{"formula": "SrCu2Sb2", "sg": "P4/nmm", "xc": "r2SCAN", "average net Bader charge per Sr atom [e]": 1.42, "average net Bader charge per Cu atom [e]": -0.13, "average net Bader charge per Sb atom [e]": -0.58}
{"formula": "C12H10N2S2", "sg": "P21, monoclinic", "xc": "r²SCAN+rVV10", "average net Bader charge per C atom [e]": 0.09, "average net Bader charge per H atom [e]": 0.08, "average net Bader charge per N atom [e]": -1.19, "average net Bader charge per S atom [e]": 0.29}
{"formula": "KPbAs", "sg": "P63mc", "xc": "r²SCAN+rVV10", "average net Bader charge per K atom [e]": 0.75, "average net Bader charge per Pb atom [e]": 0.19, "average net Bader charge per As atom [e]": -0.94}
{"formula": "Zr3Pd4Bi2Sb2", "sg": "I-42m", "xc": "r2SCAN", "average net Bader charge per Zr atom [e]": 1.68, "average net Bader charge per Pd atom [e]": -1.00, "average net Bader charge per Bi atom [e]": -0.30, "average net Bader charge per Sb atom [e]": -0.21}
{"formula": "CuAu2PS4", "sg": "P1, triclinic", "xc": "r2SCAN", "average net Bader charge per Cu atom [e]": 0.58, "average net Bader charge per Au atom [e]": 0.17, "average net Bader charge per P atom [e]": 1.24, "average net Bader charge per S atom [e]": -0.54}
{"formula": "RbCuPdF5", "sg": "Pnma, orthorhombic", "xc": "r²SCAN+U", "average net Bader charge per Rb atom [e]": 0.92, "average net Bader charge per Cu atom [e]": 1.45, "average net Bader charge per Pd atom [e]": 1.11, "average net Bader charge per F atom [e]": -0.70}
{"formula": "CaAu4Al", "sg": "Cmcm", "xc": "r2SCAN", "average net Bader charge per Ca atom [e]": 1.46, "average net Bader charge per Au atom [e]": -0.84, "average net Bader charge per Al atom [e]": 1.91}
{"formula": "Tb2RuGe2", "sg": "C2/m, monoclinic", "xc": "r2SCAN", "average net Bader charge per Tb atom [e]": 1.48, "average net Bader charge per Ru atom [e]": -0.99, "average net Bader charge per Ge atom [e]": -0.98}
{"formula": "MgZn", "sg": "Pmma", "xc": "r2SCAN", "average net Bader charge per Mg atom [e]": 1.52, "average net Bader charge per Zn atom [e]": -1.52}
{"formula": "HfRhIrIn", "sg": "F-43m, cubic", "xc": "r2SCAN", "average net Bader charge per Hf atom [e]": 1.79, "average net Bader charge per Rh atom [e]": -0.88, "average net Bader charge per Ir atom [e]": -1.52, "average net Bader charge per In atom [e]": 0.61}
{"formula": "Sr2VS4", "sg": "Pnn2", "xc": "r²SCAN+rVV10", "average net Bader charge per Sr atom [e]": 1.55, "average net Bader charge per V atom [e]": 1.57, "average net Bader charge per S atom [e]": -1.17}
{"formula": "Zr2N", "sg": "P42/mnm, tetragonal", "xc": "r2SCAN", "average net Bader charge per Zr atom [e]": 1.00, "average net Bader charge per N atom [e]": -2.00}
{"formula": "Ti3Rh2In3", "sg": "P-62m, hexagonal", "xc": "r2SCAN", "average net Bader charge per Ti atom [e]": 1.36, "average net Bader charge per Rh atom [e]": -1.56, "average net Bader charge per In atom [e]": -0.32}
{"formula": "Sr2Cu2Sn3", "sg": "Cmcm, orthorhombic", "xc": "r2SCAN", "average net Bader charge per Sr atom [e]": 1.35, "average net Bader charge per Cu atom [e]": -0.27, "average net Bader charge per Sn atom [e]": -0.72}
{"formula": "Ti2TlC", "sg": "P63/mmc, hexagonal", "xc": "r2SCAN", "average net Bader charge per Ti atom [e]": 1.51, "average net Bader charge per Tl atom [e]": -0.87, "average net Bader charge per C atom [e]": -2.16}
{"formula": "Y4Mg7Si6", "sg": "C2/m", "xc": "r2SCAN", "average net Bader charge per Y atom [e]": 1.59, "average net Bader charge per Mg atom [e]": 1.51, "average net Bader charge per Si atom [e]": -2.82}